First-principles data

## aqueous [Fe(C3H4N2)(H2O)5]³⁺, octahedral, sextet, ligand bound by 1 ring N, protonated at ring N; ligand, in any protonation state: imidazole
ωB97M-V/SMD//B3LYP-D4 with no outer waters results
Wiberg bond order from Fe to the ligand's ring N: 0.36
lowest Wiberg bond order from Fe to water: 0.22
highest Wiberg bond order from Fe to water: 0.26